HSE06 predicts that C2Hf3Sb (P6_3/mmc) has a density of states within about 0.4 eV of the Fermi energy of 0.290 states/eV per atom. HSE06 predicts that Cr_W in Al2Ti3W3 (R32) (1 in every 12 substituted) has a density of states within about 0.4 eV of the Fermi energy of 0.649 states/eV per atom. r²SCAN predicts that K3RbCl8F4 (I4/mmm) has a formation energy of -1.54 eV per atom. r²SCAN gives Au substituting for Zr in AlB2-type ZrB2 (P6/mmm) (1 in 8) a length of lattice vector a of 3.154 Å, a lattice constant c of 3.596 Å, an average nearest-neighbor distance at the 12-coordinate dopant site of 2.601 Å and a change in cell volume per atom of 0.426 %. PBEsol predicts that GdRbTe4 (1 0 0) (P4/nbm) (thickness t = 13.5 Å) has a maximum atom-resolved spin moment of 6.986 Bohr magnetons. MS-PBEl predicts that infinite-layer CaCuO2 has a density of states within about 0.4 eV of the Fermi energy of 0.173 states/eV per atom. r²SCAN gives AlGa3H4Na4P4 (Cm) a formation energy of -0.50 eV per atom. vdW-DF-C09 predicts that AuSe5Y6 (0 1 0) (C2/m) (thickness t = 18.2 Å) has a computed band gap of 0.00 eV. HSE06 predicts that Al5CuNi2 (R3m) has a density of states within about 0.4 eV of the Fermi energy of 0.308 states/eV per atom. HSE06 predicts that Sr substituting for Gd in GdNiO3 (R-3c) (1 in 8) (remark: doubtful) has a density of states within about 0.4 eV of the Fermi energy of 0.071 states/eV per atom, a near-EF spin polarization of 100 % and a cell spin magnetic moment of 56 Bohr magnetons. PET-OMat-S (machine-learned potential) gives Ba2NiP (R3m) (remark: without LO-TO splitting) a highest phonon wavenumber at q = 0 (without LO–TO splitting) of 205 cm^-1. LDA predicts that C16N8H48Br3Cl (P1) has a me* of 1.08 m0. AM05 predicts that O_i^{×} in CaCl6CsSb (P312) (27 atoms per supercell, pure elements as reference) has a ΔEf of 0.48 eV. r2SCAN+D4+SOC predicts that ordered Rb0.5Li0.5Cl (1 0 0) (Cmcm) (thickness t = 8.2 Å) (remark: doubtful: it includes the strain energy of another functional's geometry) has a surface energy per unit area of 0.26 J m⁻². HSE06 predicts that Ir_In in delafossite silver indium oxide (1 in every 7 substituted) (remark: doubtful: it includes the strain energy of another functional's geometry) has a substitution energy of 2.47 eV. PET-OMat-S (machine-learned potential) gives Pd_Nb^{×} (8-fold site) in Nb8Pd (I4/mmm) (27-site supercell, μ_Pd at the Pd-rich limit) a ΔEf of -0.33 eV. HISS+SOC gives Br2CuLi4N (1 0 0) (Immm) (thickness t = 3.6 Å) (remark: doubtful: it includes the strain energy of another functional's geometry) a surface energy per unit area of 0.60 J m⁻². r²SCAN predicts that Mg_Ag in Ag2ScSr (P4/mmm) (1 in every 16 substituted) has a length of lattice vector a of 3.612 Å, a lattice constant c of 7.501 Å, an average nearest-neighbor distance at the 5-coordinate dopant site of 3.049 Å and a change in cell volume per atom of 1.160 %. r2SCAN+SOC gives PtTa (1 1 0) (P4/mmm) (thickness t = 17.8 Å) a density of states within about 0.2 eV of the Fermi energy of 0.623 states/eV per atom. r²SCAN gives Hg2MgSSe2 (1 1 0) (Cmc2_1) (thickness t = 12.6 Å) an E_vac − E_CBM of 4.40 eV. PBEsol gives a (110) film of Al3Rh2Ti (film thickness ~8 Å, plane indexed on the ordered lattice, Co replacing the outermost Al atoms) a density of states within about 0.2 eV of the Fermi energy of 1.103 states/eV per atom, a near-EF spin polarization of -19.23 % and a maximum atom-resolved spin moment of 1.969 Bohr magnetons. HSE06 gives Zr_Hf in Co4Hf2ScSi4 (C2/m) (1 in every 6 substituted) a density of states within about 0.4 eV of the Fermi energy of 0.389 states/eV per atom. HSE06 gives a neutral U vacancy in UPd2Al3 (P6/mmm) (36-atom cell, from the pure elements) (remark: not the ground state; doubtful: it includes the strain energy of another functional's geometry) a ΔEf of 4.28 eV. MS2 gives Pd_Al in Al2Ru (I4/mmm) (x_Pd = 25%) (remark: doubtful) a cell spin magnetic moment of 0.000 Bohr magnetons and a maximum atom-resolved spin moment of 0.000 Bohr magnetons.